compound; space group; system; theory; remark; result
V2MoCr; F-43m; -; RPA@r2SCAN; -; formation energy -0.1 eV per atom
Ga5AlP4Sb2; Pmm2; (001)-plane biaxial strain: +1.5%, cell clamped out of plane; r2SCAN+D3(BJ); -; calculated band gap 0.7 eV
GaAlTe3; Cmc21; -; HSE06+D3(BJ); -; "hole mass (harmonic mean over directions) 0.458 m_e; shear modulus (Hill average) 18.61 GPa; Young's modulus (Hill average) 48.09 GPa; highest zone-centre vibration of the computed cell 303.5 cm⁻¹; Poisson's ratio (Hill average) 0.292"
SrGeBr6; Fm-3m; -; BEEF-vdW; -; "shear modulus (Hill average) 5.35 GPa; Young's modulus (Hill average) 14.53 GPa; elastic constant C11 40.92 GPa; elastic constant C12 5.12 GPa; elastic constant C44 1.63 GPa"
Hf2SnPtS8; C2/m; -; PBEsol; -; calculated band gap 0.5 eV
Ag2Mg2In2TeSe5; P1; -; PET-OMat-S (machine-learned potential); -; "shear modulus (Hill average) 13.08 GPa; Young's modulus (Hill average) 35.50 GPa; Poisson's ratio (Hill average) 0.357; longitudinal speed of sound in a polycrystal 3.508 km/s; transverse speed of sound in a polycrystal 1.653 km/s; elastic Debye temperature 179.5 K"
PbZn3S4; P-43m; -; HSE06; without LO-TO splitting; highest zone-center phonon 302 cm⁻¹
Ti4GaO2S; P-6m2; -; r2SCAN+rVV10; -; density of states within about 0.2 eV of the Fermi level 0.653 states/eV per atom